First-principles data

Within RPBE on rescaled r2SCAN geometries, an isolated 0.91 nm thick (111) slab of molybdenum (Im-3m, no. 229) (10-atomic-layer film with current flowing along [10-1] at 300 K) (remark: not checked against measurements) is found to have a ballistic conductance normalised to width of 6.51 G₀/nm, a ballistic conductance per unit cross-sectional area of 0.550 ×10¹⁵ S/m², a ballistic conductance per unit area normalised by its bulk value of 0.471 and a conductivity ratio σ/σ_bulk assuming equal, constant relaxation times of 0.184. F in an interstitial site at the (101) twin boundary of MnP-structured NiSi (area per solute atom of 1.01 nm²) was studied in GGA-PBEsol (remark: not checked against measurements), where its minimum segregation energy over all sites, referenced to an interstitial site in bulk NiSi (negative = attractive) equals -1.98 eV.